Ti2MoRu in Fm-3m by r²SCAN → density 8.114 g/cm³, mean distance to the nearest neighbour 2.690 Å, lattice constant a 6.211 Å, mean distance from the Ru site to its 8 nearest neighbours 2.690 Å
CaCdZn3Se5 in Imm2 by r²SCAN → density 4.731 g/cm³, mean distance to the nearest neighbour 2.526 Å, lattice constant a 4.150 Å, lattice constant b 4.150 Å, lattice constant c 30.30 Å, mean distance from the Ca site to its 4 nearest neighbours 2.798 Å
CuAgO in Cmcm by r²SCAN → density 7.574 g/cm³, mean distance to the nearest neighbour 2.011 Å, mean distance from Cu to its 2 nearest neighbours 1.815 Å, mean distance from Ag to its 2 nearest neighbours 2.402 Å
Sr2MnMgO2Se2 in Cm by r²SCAN → density 4.288 g/cm³, mean distance to the nearest neighbour 2.206 Å, lattice constant a 7.047 Å, lattice constant b 4.072 Å, lattice constant c 11.99 Å, β of the conventional cell 90.08 °
BaLaAu2As2 in P-3m1 by r²SCAN → density 8.803 g/cm³, mean distance to the nearest neighbour 2.842 Å, lattice constant a 4.475 Å, lattice constant c 8.918 Å, mean distance from the Au site to its 3 nearest neighbours 2.597 Å
VZn7 in Fm-3m by r²SCAN → density 7.577 g/cm³, mean distance to the nearest neighbour 2.701 Å, lattice constant a 7.640 Å, mean distance from the V site to its 12 nearest neighbours 2.701 Å
CdAg2SnTe4 in I-42m by r²SCAN → density 5.850 g/cm³, mean distance to the nearest neighbour 2.792 Å, lattice constant a 6.458 Å, mean distance from the Cd site to its 4 nearest neighbours 2.865 Å
ordered Al0.75In0.25P0.25As0.25Sb0.5 in Cm by r²SCAN → density 4.255 g/cm³, mean distance to the nearest neighbour 2.504 Å, lattice constant a 8.466 Å, lattice constant b 8.416 Å, lattice constant c 7.312 Å, β of the conventional cell 125.2 °
Cs3NbO2S2 in Imm2 by GGA-PBEsol → density 3.439 g/cm³, mean distance to the nearest neighbour 2.402 Å, lattice constant a 6.608 Å, lattice constant b 10.86 Å, lattice constant c 7.909 Å, mean distance from the Nb site to its 2 nearest neighbours 1.806 Å
BiInSb2Se6 in R3m by r2SCAN+D3(BJ) → density 6.371 g/cm³, mean distance to the nearest neighbour 2.807 Å, lattice constant a 4.042 Å, lattice constant c 57.52 Å, mean distance from the Se site to its first shell of neighbours 2.882 Å
SrHgF4 in P4/nmm, 2/2 superlattice by HSE → density 6.547 g/cm³, mean distance to the nearest neighbour 2.457 Å, lattice constant a 4.029 Å, lattice constant c 11.38 Å, mean distance from Sr to its 8 nearest neighbours 2.494 Å, mean distance from Hg to its 8 nearest neighbours 2.439 Å
BaZnO2 in Cmcm by r²SCAN → density 6.290 g/cm³, mean distance to the nearest neighbour 2.172 Å, lattice constant a 3.478 Å, lattice constant b 11.99 Å, lattice constant c 5.945 Å, mean distance from the Ba site to its 7 nearest neighbours 2.806 Å